Simulation summary

* Zr3AuS (space group Cmcm, no. 63), temperature: 300, mass of: Au, mass: 91.2: Boltzmann equation in r²SCAN+rVV10, with Au's mass set to 91.2 (remark: without scattering by electrons; metallic, and in good metals electrons carry most of the heat; the lattice part leaves out scattering by electrons, so may be too high) b-direction κph at 300 K from the Peierls–Boltzmann equation at the r²SCAN level, with one element assigned a different atomic mass 2.57 W/(m K), lattice thermal conductivity along the c axis at 300 K (BTE, r2SCAN, one element's mass modified) 4.79 W/(m K)
* orthorhombic YCrO3, temperature: 300, grain: 20, mass of: O, mass: 71.0: Boltzmann equation in r²SCAN, with O's mass set to 71 (remark: without scattering by spins) b-direction κph at 300 K from the Peierls–Boltzmann equation at the r²SCAN level, with one element assigned a different atomic mass 6.79 W/(m K), lattice thermal conductivity along the c axis at 300 K (BTE, r2SCAN, one element's mass modified) 6.87 W/(m K), average lattice thermal conductivity at 300 K for a grain size of 20 nm (BTE, r2SCAN, atomic mass of one element modified) 3.60 W/(m K)
* kesterite Cu2ZnGeTe4, temperature: 300, mass of: Ge, mass: 28.1: Boltzmann equation in r²SCAN+rVV10, with Ge's mass set to 28.1 (remark: without scattering by electrons) b-direction κph at 300 K from the Peierls–Boltzmann equation at the r²SCAN level, with one element assigned a different atomic mass 10.08 W/(m K), lattice thermal conductivity along the c axis at 300 K (BTE, r2SCAN, one element's mass modified) 9.41 W/(m K)
* Bi6IrO12 (space group R-3, no. 148), temperature: 300, mass of: Ir, mass: 58.9: Boltzmann equation in r²SCAN, with Ir's mass set to 58.9 (remark: without scattering by spins) b-direction κph at 300 K from the Peierls–Boltzmann equation at the r²SCAN level, with one element assigned a different atomic mass 1.71 W/(m K), lattice thermal conductivity along the c axis at 300 K (BTE, r2SCAN, one element's mass modified) 2.36 W/(m K)